compound; system; functional; remark; relative decrease in lattice thermal conductivity κL at room temperature [%]; increase in inverse thermal conductivity at room temperature [m K/kW]
4H-SiC; point defect H_i, 4H polytype, charge +1, no free-carrier scattering, 1e20 defects/cm³, averaged over directions; r2SCAN + T-matrix and Boltzmann transport; "this method missed its lab check on dopants that give free carriers; the defect's scattering is probably a little low; rough, as an atom is too loosely held to be harmonic"; 45; 1.9
c-BN; point defect Li_i, charge +1, no free-carrier scattering, 1e20 defects/cm³; PBEsol (partly with r2SCAN force constants) + T-matrix and Boltzmann transport; "the same calculation in r2SCAN missed its lab check on dopants that give free carriers; the defect's scattering is probably a little low"; 25; 0.38